Simulation summary

crystal  space group  system  theory  remark  result  measured
Cs2ScRuO6  Fm-3m  -  DFT-LDA  -  Poisson's ratio (Hill average) 0.282; longitudinal speed of sound in a polycrystal 6.317 km/s; transverse speed of sound in a polycrystal 3.479 km/s; elastic Debye temperature 488.1 K  -
tetragonal V5MnFe4  P4/mmm, tetragonal  -  GGA-PBEsol  -  Poisson's ratio (Hill average) 0.358; longitudinal speed of sound in a polycrystal 6.655 km/s; transverse speed of sound in a polycrystal 3.134 km/s; elastic Debye temperature 466.2 K  -
cubic MgNbFeAl  F-43m, cubic  -  N12  -  Poisson's ratio (Hill average) 0.334; longitudinal speed of sound in a polycrystal 6.031 km/s; transverse speed of sound in a polycrystal 3.009 km/s; elastic Debye temperature 414.2 K  -
cubic Ba4AsTe3  Pm-3m, cubic  -  WC  -  Poisson's ratio (Hill average) 0.290; longitudinal speed of sound in a polycrystal 3.249 km/s; transverse speed of sound in a polycrystal 1.765 km/s; elastic Debye temperature 170.6 K  -
cubic LaRh3B  Pm-3m, cubic  -  r2SCAN+rVV10  -  Poisson's ratio (Hill average) 0.333; longitudinal speed of sound in a polycrystal 5.280 km/s; transverse speed of sound in a polycrystal 2.644 km/s; elastic Debye temperature 355.2 K  -
cubic BaAlO3  Pm-3m, cubic  lattice parameters set to BaInO3 values  GGA-PBEsol  -  Poisson's ratio (Hill average) 0.243; longitudinal speed of sound in a polycrystal 4.391 km/s; transverse speed of sound in a polycrystal 2.558 km/s; elastic Debye temperature 344.3 K  -
cubic Ca6SnSiNF  F-43m, cubic  -  HISS  -  Poisson's ratio (Hill average) 0.162; longitudinal speed of sound in a polycrystal 6.056 km/s; transverse speed of sound in a polycrystal 3.847 km/s; elastic Debye temperature 445.4 K  -
cubic potassium hexahydridosilicate  Fm-3m, cubic  -  GGA-PBEsol  -  Poisson's ratio (Hill average) 0.251; longitudinal speed of sound in a polycrystal 4.795 km/s; transverse speed of sound in a polycrystal 2.764 km/s; elastic Debye temperature 395.6 K  -
Lu4NO3  Pm-3m  -  vdW-DF-C09  -  Poisson's ratio (Hill average) 0.245; longitudinal speed of sound in a polycrystal 5.006 km/s; transverse speed of sound in a polycrystal 2.909 km/s; elastic Debye temperature 411.7 K  -
rhombohedral HfAlS2  R-3m, rhombohedral  lattice parameters set to HfInS2 values  GGA-PBEsol  -  Poisson's ratio (Hill average) 0.073; longitudinal speed of sound in a polycrystal 3.037 km/s; transverse speed of sound in a polycrystal 2.061 km/s; elastic Debye temperature 234.4 K  -
cubic Ca2ZnWO6  Fm-3m, cubic  -  GGA-PBEsol  -  Poisson's ratio (Hill average) 0.351; longitudinal speed of sound in a polycrystal 6.211 km/s; transverse speed of sound in a polycrystal 2.973 km/s; elastic Debye temperature 434.5 K  -
PbTe2  Pa-3  -  r²SCAN  -  Poisson's ratio (Hill average) 0.395; longitudinal speed of sound in a polycrystal 2.534 km/s; transverse speed of sound in a polycrystal 1.056 km/s; elastic Debye temperature 105.2 K  -
Rb2MgHgF6  Fm-3m  -  PBEsol+D3  -  Poisson's ratio (Hill average) 0.325; longitudinal speed of sound in a polycrystal 4.301 km/s; transverse speed of sound in a polycrystal 2.189 km/s; elastic Debye temperature 292.2 K  -
aluminate sodalite Sr4Al6O12S  -  -  r²SCAN  -  Poisson's ratio (Hill average) 0.337; longitudinal speed of sound in a polycrystal 6.612 km/s; transverse speed of sound in a polycrystal 3.279 km/s; elastic Debye temperature 423.1 K  -
tetragonal Au6InSb  I4/mmm, tetragonal  -  WC  -  Poisson's ratio (Hill average) 0.424; longitudinal speed of sound in a polycrystal 3.260 km/s; transverse speed of sound in a polycrystal 1.182 km/s; elastic Debye temperature 150.1 K  -
zinc-blende strontia  F-43m, cubic  -  B3PW91  doubtful  Poisson's ratio (Hill average) 0.382; longitudinal speed of sound in a polycrystal 4.669 km/s  SrO (Fm-3m): longitudinal speed of sound = 5.761 km/s (240 K, Hill average of single-crystal elastic constants); SrO (cubic, Fm-3m): Poisson's ratio = 0.21 (293 K, polycrystal average from single-crystal data)